| crystal | symmetry | system | functional | remark | result |
|---|---|---|---|---|---|
| Ni3Si | #221 | cobalt interstitial defect (Co_{i}) | PBEsol on r2SCAN geometries | - | magnetic moment of Co 0.3 μB |
| Cu | #225 | interstitial N paired with Co substituting for Cu, supercell of 108 sites, pair distance 3.12 Å, 3 shared host neighbours, N with 6 neighbouring Cu | r2SCAN | a lower filling of the d orbitals may be missing | magnetic moment of Co 1.89 μB; magnetic moment of N 0.01 μB |